Simulation summary

- UTlCl₅ [C2/c]: r2SCAN+U electron density of states mass 22 m_e, effective density of conduction states at 300 K 2.5e+21 per cm³, distance to the next conduction band of its spin 0.28 eV, hole density of states mass 15 m_e, effective density of valence states at 300 K 1.5e+21 per cm³, distance to the next valence band of its spin 0.00 eV
- MgCaSrAsP [Cmc2₁]: r2SCAN+rVV10 electron density of states mass 0.50 m_e, effective density of conduction states at 300 K 8.8e+18 per cm³, distance to the next conduction band 1.08 eV, hole mass 0.64 m_e, hole density of states mass 0.96 m_e, effective density of valence states at 300 K 2.4e+19 per cm³